Computed values

| Compound | Symmetry | Case | Theory | Remark | Result |
|---|---|---|---|---|---|
| Ag$_2$CuSb | Pmn2$_1$ | (010) surface plane, 10.3 Å film | DFT (PBEsol) | - | density of states within about 0.2 eV of the Fermi level 0.295 states/eV per atom |
| ordered Ga$_{0.5}$Al$_{1.5}$O$_3$ | R3 | neutral point defect Vac$_{\mathrm{Ga}}$, 40-atom cell, from the pure elements | PBE+D4 | doubtful: it includes the strain energy of another functional's geometry | formation energy 9.0 eV |